Q: What does DFT-PBEsol give for NbVO4 [I-4m2, no. 119]?
A: The average DOS within approximately ±0.2 eV of the Fermi level is 0.575 states/eV per atom, the near-E_F spin polarization is 89.72 %, the largest on-site spin moment is 1.647 Bohr magnetons and the relative total energy (Pc phase taken as zero) is 42.22 meV per atom.

Task: estimate the DFT-PBE result for chromium monoboride [Pnma, no. 62].
Answer: average DOS within approximately ±0.2 eV of the Fermi level 0.820 states/eV per atom

Q: What does DFT-PBE give for SnZn3Pd3Ge [Pm, no. 6]?
A: The average DOS within approximately ±0.2 eV of the Fermi level is 0.279 states/eV per atom.

Q: What does DFT-r2SCAN give for CuRu [P-6m2, no. 187]?
A: The average DOS within approximately ±0.2 eV of the Fermi level is 1.193 states/eV per atom and the mean magnitude of the group velocity on the Fermi surface is 3.771 10⁵ m/s.

Task: estimate the DFT-r2SCAN result for Cu3Pt2 [P-3m1, no. 164] (remark: doubtful).
Answer: average DOS within approximately ±0.2 eV of the Fermi level 0.655 states/eV per atom

Task: estimate the DFT-r2SCAN result for Au7Pt [Fm-3m, no. 225].
Answer: average DOS within approximately ±0.2 eV of the Fermi level 0.265 states/eV per atom

Q: What does DFT-PBEsol give for SrAl2TaO6 [P4/mmm] (at 2 GPa)?
A: The average DOS within approximately ±0.2 eV of the Fermi level is 0.186 states/eV per atom.

Q: What does DFT (LDA) give for TiZr2HfSi4 [Pmm2, no. 25] (at 12 GPa)?
A: The average DOS within approximately ±0.2 eV of the Fermi level is 0.452 states/eV per atom.

Q: What does DFT-PBE give for GaPb [I-4m2, no. 119]?
A: The average DOS within approximately ±0.2 eV of the Fermi level is 0.589 states/eV per atom and the mean magnitude of the group velocity on the Fermi surface is 10.22 10⁵ m/s.

Task: estimate the DFT-PBEsol result for NbTiPb2O6 [P4/mmm, no. 123].
Answer: average DOS within approximately ±0.2 eV of the Fermi level 0.242 states/eV per atom, near-E_F spin polarization 1.62 % and largest on-site spin moment 0.070 Bohr magnetons

Q: What does LAK give for WNbGeSi3 [Cm, no. 8]?
A: The average DOS within approximately ±0.2 eV of the Fermi level is 0.241 states/eV per atom.

Task: estimate the DFT-r2SCAN result for WRuCN [P-6m2, no. 187] (at 3 GPa).
Answer: average DOS within approximately ±0.2 eV of the Fermi level 0.633 states/eV per atom

Q: What does WC give for VTaC2 [P4/mmm, no. 123] (on the lattice of TaVN2)?
A: The average DOS within approximately ±0.2 eV of the Fermi level is 0.470 states/eV per atom and the mean magnitude of the group velocity on the Fermi surface is 5.492 10⁵ m/s.

Q: What does AM05 give for CsCl-type AuTi?
A: The average DOS within approximately ±0.2 eV of the Fermi level is 1.713 states/eV per atom and the mean magnitude of the group velocity on the Fermi surface is 2.714 10⁵ m/s.

Task: estimate the DFT-r2SCAN result for WTiC2 [R-3m, no. 166] (on the lattice of ZrWC2).
Answer: average DOS within approximately ±0.2 eV of the Fermi level 0.354 states/eV per atom and mean magnitude of the group velocity on the Fermi surface 5.294 10⁵ m/s

Task: estimate the WC result for PbCu2P2Cl2 [Fmm2, no. 42].
Answer: average DOS within approximately ±0.2 eV of the Fermi level 0.328 states/eV per atom

Q: What does DFT-PBE give for Ni5PtMn2 [Pmmm, no. 47] (on the lattice of Mn2CoNi5)?
A: The average DOS within approximately ±0.2 eV of the Fermi level is 1.036 states/eV per atom, the near-E_F spin polarization is 16.09 % and the largest on-site spin moment is 2.952 Bohr magnetons.

Task: estimate the DFT-PBEsol result for a sheet of FeClBr.
Answer: average DOS within approximately ±0.2 eV of the Fermi level 0.786 states/eV per atom, near-E_F spin polarization -100 %, average in-plane Young's modulus of the sheet 40.23 N/m and largest on-site spin moment 3.470 Bohr magnetons

Q: What does r2SCAN+rVV10 give for MoWO4 [Cmmm, no. 65] (at 8 GPa)?
A: The average DOS within approximately ±0.2 eV of the Fermi level is 0.257 states/eV per atom.

Task: estimate the DFT-PBE result for Ta2NbVSi2 [Amm2, no. 38] (at 6 GPa).
Answer: average DOS within approximately ±0.2 eV of the Fermi level 0.557 states/eV per atom

Task: estimate the DFT-PBE result for Pb2Mg2Ba [P4/nmm, no. 129] (+1.5% biaxial strain in the (001) plane, other dimensions held) (remark: doubtful).
Answer: average DOS within approximately ±0.2 eV of the Fermi level 0.272 states/eV per atom

Task: estimate the revPBE result for Ag2Li [Fd-3m, no. 227].
Answer: average DOS within approximately ±0.2 eV of the Fermi level 0.324 states/eV per atom

Q: What does PBE+D3(BJ) give for ReSSe [R3m, no. 160]?
A: The average DOS within approximately ±0.2 eV of the Fermi level is 0.702 states/eV per atom, the mean magnitude of the group velocity on the Fermi surface is 3.477 10⁵ m/s, the G_H is 27.46 GPa, the E_Hill is 70.70 GPa, the c11 is 146.8 GPa and the c12 is 5.07 GPa.

Q: What does WC give for PbSi4C5 [P3m1, no. 156]?
A: The average DOS within approximately ±0.2 eV of the Fermi level is 0.041 states/eV per atom.